Calculated properties

- germanium-alloyed rutile TiO₂ containing 1 Ge in place of Ti per 8 formula units, fully relaxed: PBEsol (remark: not checked against measurements) excess energy over the rutile end members, 0.875 TiO₂ + 0.125 GeO₂ 26.8 meV per formula unit
- rutile (001) TiO₂/GeO₂ SL, alternating 7 and 1 cation planes, zero stress: LDA (remark: not checked against measurements) excess energy over the rutile end members, 0.875 TiO₂ + 0.125 GeO₂ 31.3 meV per formula unit